Calculated properties

Compound & Symmetry & Theory & Result \\
\hline
SnPtO₄ & I4₁md & SevenNet-l3i5 (machine-learned potential) & Hill-averaged shear modulus GH 64.58 GPa; Young's modulus E in the Hill approximation 175.1 GPa; C11 387.7 GPa; C12 30.21 GPa; C13 157.6 GPa; C33 383.9 GPa \\
KLiSO4 & F-43m & vdW-DF2 & Hill-averaged shear modulus GH 12.48 GPa; Young's modulus E in the Hill approximation 34.21 GPa; C11 49.58 GPa; C12 41.38 GPa; C44 25.14 GPa \\
WNi₄Cu & F4̄3m & MACE-MPA-0 (machine-learned potential) & Hill-averaged shear modulus GH 108.9 GPa; Young's modulus E in the Hill approximation 286.6 GPa; C11 368.6 GPa; C12 205.2 GPa; C44 131.9 GPa; Voigt-Reuss-Hill Poisson ratio ν_VRH 0.316 \\
Pb₂AlTaO₆ & Fm3̄m & SevenNet-0+D3(BJ) (machine-learned potential) & Hill-averaged shear modulus GH 86.45 GPa; Young's modulus E in the Hill approximation 224.5 GPa; C11 279.7 GPa; C12 138.7 GPa; C44 99.04 GPa; Voigt-Reuss-Hill Poisson ratio ν_VRH 0.298 \\